According to DFT-PBEsol, FeNi9Zn2 (P4/mmm) has a D(E) averaged from about 0.4 eV below to about 0.4 eV above E$_{F}$ of 1.046 states/eV per atom, a spin polarization around the Fermi energy of -34.45 % and a maximum site-projected spin moment of 2.681 μB.
According to DFT-HSE06, CoUBa$_{2}$O$_{6}$ (Fm$\bar{3}$m) (remark: doubtful) has a D(E) averaged from about 0.4 eV below to about 0.4 eV above E$_{F}$ of 0.367 states/eV per atom and a spin polarization around the Fermi energy of -100 %.